Calculated properties

Within r2SCAN, the (310) surface of Bi2W2O9 in Pbcn is found to have an ionization potential of 7.32 eV. The (010) surface of LiGaAl3P3S2 in Cmc21 was studied in r2SCAN, where its ionization potential equals 5.41 eV. Within r2SCAN, the (001) face of Bi1 In1 S3 in Pnma, no. 62 is found to have an ionization potential of 6.17 eV. Within r2SCAN, the (001) surface of LiAlS2 in P-4m2 is found to have an ionization potential of 4.24 eV. Within r2SCAN+U, the (121) face of Ca1 Mn1 O3 in Pnma, no. 62 is found to have an ionization potential of 6.64 eV. Within r2SCAN, the (10-1) face of B4 O9 Sm2 in P-1, no. 2 (remark: 4f levels left out) is found to have an ionization potential of 7.16 eV. Within r2SCAN, the (10-1) face of P2 S6 Sb1 Tl1 in P2<sub>1</sub>, no. 4 is found to have an ionization potential of 6.25 eV. The (10-17) face of Mg4 O12 Ta2 W1 in R-3, no. 148 was studied in r2SCAN, where its ionization potential equals 7.11 eV. The (001) face of Sb1 Se3 Si1 in P2<sub>1</sub>/c, no. 14 was studied in r2SCAN+rVV10, where its ionization potential equals 5.61 eV. The (100) face of Ir1 Sb1 Te1 in P2<sub>1</sub>3, no. 198 was studied in r2SCAN, where its ionization potential equals 4.98 eV. The (0001) face of Pb1 Se2 Si2 in P-3m1, no. 164 was studied in r2SCAN+rVV10, where its ionization potential equals 3.78 eV. The (010) face of Ga2 O4 Sr1 in P2<sub>1</sub>/m, no. 11 was studied in r2SCAN, where its ionization potential equals 5.04 eV. Within r2SCAN+rVV10, the (11-20) face of Be1 Se1 Te1 Zn1 in R3m, no. 160 is found to have an ionization potential of 5.73 eV. Within r2SCAN, the (0001) surface of TlScTe2 in R-3m is found to have an ionization potential of 3.58 eV. The (101) face of B2 Ba2 Hg1 O6 in Pnnm, no. 58 was studied in r2SCAN, where its ionization potential equals 4.68 eV. The (100) face of perovskite KTaO<sub>3</sub> was studied in r2SCAN, where its ionization potential equals 4.79 eV. The (010) face of fergusonite NdNbO<sub>4</sub> was studied in r2SCAN (remark: 4f levels left out), where its ionization potential equals 7.35 eV. The (101) face of Bi8 F6 Si1 in P422, no. 89 was studied in r2SCAN, where its ionization potential equals 4.24 eV. The (01-12) face of delafossite CuNbN<sub>2</sub> was studied in r2SCAN, where its ionization potential equals 4.96 eV. Within r2SCAN, the (110) surface of CdSiP2 in I-42d is found to have an ionization potential of 5.72 eV. Within r2SCAN+rVV10, the (100) surface of orthorhombic MgSiN2 in Pna21 is found to have an ionization potential of 4.95 eV. Within r2SCAN+rVV10, the (110) surface of GaTe in I4/mcm is found to have an ionization potential of 4.58 eV. Experiment gives GaTe (C2/m) an ionisation energy of 4.95 eV. The (021) face of Cd1 O5 Ti2 in Cmcm, no. 63 was studied in r2SCAN, where its ionization potential equals 6.54 eV. The (0001) face of Mo1 Se2 in P-6m2, no. 187 was studied in r2SCAN+rVV10, where its ionization potential equals 5.57 eV.